Simulation summary

Q: What does r²SCAN give for intermetallic HfPd7 in I4/mmm?
A: The calculated band gap with spin-orbit coupling is 0.00 eV.

Q: What does r²SCAN give for intermetallic Nb2VSn in Ama2?
A: The calculated band gap with spin-orbit coupling is 0.00 eV.

Task: estimate the r²SCAN result for cobalt palladium antimonide (Co3PdSb8) in P2/m.
Answer: calculated band gap with spin-orbit coupling 0.00 eV

Task: estimate the r²SCAN result for intermetallic Zr2TcTl in P4/mmm.
Answer: calculated band gap with spin-orbit coupling 0.00 eV